First-principles data

| Formula | Theory | Remark | Result |
|---|---|---|---|
| Lu3Si5/Si(111) interface, with interfacial Ge | r2SCAN with HSE06 band edges | this method failed its lab check | electron barrier height 0.14 eV; hole barrier height 0.98 eV |
| amorphous ZrO2 with a Cr3Si metal gate | r2SCAN with HSE06 band edges | a learned potential made the glass; doubtful | hole barrier height 3.81 eV |
| TiSe2/single-layer HfS2 junction | r2SCAN+rVV10 with HSE06 band edges | this method failed a lab check: a barrier's change between two contacts, against spectra | electron barrier height 0.587 eV; hole barrier height 1.466 eV |
| P-4m2 InGaP2(100) [zincblende (110)]/I4/mcm BaTe2(112) interface | r2SCAN+rVV10 with HSE06 band edges | - | VBO (InGaP2 relative to BaTe2) -0.60 eV; CBO (InGaP2 relative to BaTe2) 0.10 eV |